DFT (PBEsol) gives Ni substituting for As in SrFe2NAs [Cmcm] (1 in 6) (remark: doubtful) a density of states within about 0.4 eV of the Fermi level of 0.676 states/eV per atom, a spin polarisation near the Fermi level of 1.40 %, a net spin moment of the cell of 2.067 μB and a largest spin moment on one atom of 1.825 μB.
HSE06 hybrid DFT predicts that In substituting for Mg in MgAl2O4 spinel [Fd-3m] (1 in 8) (remark: doubtful: it includes the strain energy of another functional's geometry) has a substitution energy of 5.9 eV.
r2SCAN meta-GGA predicts that a neutral Ag self-interstitial in AgF₄K [I4/mcm] (24 atoms per supercell) has a calculated widest gap near the Fermi level of 3.279 eV and a calculated gap between filled and empty levels of 0.000 eV.
HSE06 hybrid DFT predicts that the (112̄0) surface of C₂GaMn₄Zn [P6̄m2] (4.3 Å thick) has a calculated band gap of 0.0 eV.